Calculated properties

According to r2SCAN+rVV10, a K (110)/ZrO<sub>2</sub> (001) (tetragonal zirconia type) stack has an interface spacing of 2.05 Å.
At the r2SCAN+rVV10 level, Rh(111) on LiF(001) (rock salt structure) shows an interface spacing of 2.76 Å.
According to r2SCAN+rVV10, a Nb (110)/ZrO<sub>2</sub> (110) (polar orthorhombic hafnia type) stack has an interface spacing of 1.51 Å.
According to r2SCAN+rVV10, a Ni (111)/rock salt-structured CaO (001) stack has an interface spacing of 2.45 Å.
According to r2SCAN+rVV10, a Ce (111)/TiSi<sub>2</sub> (111) (C54 type) stack has an interface spacing of 1.75 Å.
At the r2SCAN+rVV10 level, Ni(111) on Ga2O3(11−20) (corundum structure) shows an interface spacing of 1.57 Å.
According to r2SCAN+rVV10, a Ni (111)/pseudobrookite-structured Ta<sub>3</sub>N<sub>5</sub> (011) stack has an interface spacing of 1.17 Å.
At the r2SCAN+rVV10 level, CuAu(101) on HfSiO4(101) (zircon structure) shows an interface spacing of 2.30 Å.
According to r2SCAN+rVV10, Pt(111) on ZnO(10−10) (wurtzite structure) has an interface spacing of 2.16 Å.
According to r2SCAN+rVV10, a Sr (111)/SrO-terminated cubic perovskite-structured SrTiO<sub>3</sub> (001) stack has an interface spacing of 2.35 Å.
At the r2SCAN+rVV10 level, a Pd (001)/spinel-structured ZnAl<sub>2</sub>O<sub>4</sub> (001) stack shows an interface spacing of 2.28 Å.
At the r2SCAN+rVV10 level, a Bi (0001)/scheelite-structured CaMoO<sub>4</sub> (112) stack shows an interface spacing of 1.99 Å.
According to r2SCAN+rVV10, W(110) on In2O3(01−12) (corundum structure) (remark: the interface didn't stay intact) has an interface spacing of 1.21 Å.
At the r2SCAN+rVV10 level, a Pd (111)/Si-terminated X1 oxyorthosilicate-structured La<sub>2</sub>SiO<sub>5</sub> (010) stack shows an interface spacing of 1.96 Å.
According to r2SCAN+rVV10, an Os (0001)/Al<sub>2</sub>O<sub>3</sub> (11−20) (corundum type) stack has an interface spacing of 1.90 Å.
At the r2SCAN+rVV10 level, a Pt (001)/antifluorite-structured Li<sub>2</sub>O (111) stack shows an interface spacing of 1.95 Å.
At the r2SCAN+rVV10 level, a TiAl (101)/N-terminated ε-Fe2N-structured Ta<sub>2</sub>N (−12−11) stack shows an interface spacing of 1.34 Å.
At the r2SCAN+rVV10 level, a RuAl (110)/SiC (10−10) (4H type) stack shows an interface spacing of 1.66 Å.
According to r2SCAN+rVV10, a Rh (001)/andalusite-structured Al<sub>2</sub>SiO<sub>5</sub> (001) stack has an interface spacing of 1.69 Å.
According to r2SCAN+rVV10, a Sb (0001)/calcite-structured CaCO<sub>3</sub> (10−14) stack has an interface spacing of 2.85 Å.
According to r2SCAN+rVV10, RuAl(110) on ZrO2(−111) (baddeleyite structure) has an interface spacing of 1.35 Å.
At the r2SCAN+rVV10 level, an Y (0001)/rutile-structured IrO<sub>2</sub> (110) stack shows an interface spacing of 0.89 Å.
At the r2SCAN+rVV10 level, a Co (0001)/andalusite-structured Al<sub>2</sub>SiO<sub>5</sub> (001) stack shows an interface spacing of 1.72 Å.
At the r2SCAN+rVV10 level, a Rh (111)/spinel-structured ZnAl<sub>2</sub>O<sub>4</sub> (001) stack shows an interface spacing of 2.28 Å.